First-principles data

We ran DFT (PBEsol) on GaHfS2 (space group R-3m) and found that its mean atomic volume is 22.1 Å³/atom.

When Ni7Ta (space group Fm-3m) is calculated with DFT (r2SCAN), the mean atomic volume is 11.3 Å³/atom.

When Ni2Pd9Se (space group P4/mmm) is calculated with MACE-MPA-0 (machine-learned potential), the mean atomic volume is 14.9 Å³/atom.

We ran PET-OMat-S (machine-learned potential) on Ca3N6W2 (space group I4/mmm) and found that its mean atomic volume is 13.8 Å³/atom.